DFT results

H30N38Si32 glass (ρ = 2.261 g/cm³) was studied in r²SCAN (remark: a learned potential made the glass), where its total dielectric constant (electronic + ionic) equals 6.05. Within r2SCAN with HSE06's shift, amorphous Ge36Se32Te32 (remark: a learned potential made the glass; this method failed a lab check: Tauc gap, between like materials) is found to have a calculated Eg (Tauc) of 0.845 eV. Within r2SCAN with HSE06's shift, amorphous Si61B28Al11 oxide (remark: a learned potential made the glass) is found to have a calculated Eg (Tauc) of 7.45 eV and an index of refraction at 633 nm of 1.495. Within r2SCAN with HSE06's shift, SnO2–In2O3–ZnO–SiO2 glass (73 mol% SnO2, 5.8 mol% In2O3, 11.6 mol% ZnO, 9.5 mol% SiO2) (remark: a learned potential made the glass) is found to have an index of refraction at 633 nm of 2.033.